DFT results

| compound | space group | system | method | remark | substitution energy E_sub [eV] |
|---|---|---|---|---|---|
| trigonal Ga4Te2SeS | P3m1 | silicon incorporated on the gallium sublattice (site 4 of 4), site fraction 1/16 | DFT (LDA) | doubtful: it includes the strain energy of another functional's geometry | 1.3 |
| trigonal MoSSe | P3m1 | antimony incorporated on the molybdenum sublattice (site 1 of 4), site fraction 1/12 | DFT (LDA) | doubtful: it includes the strain energy of another functional's geometry | 5.0 |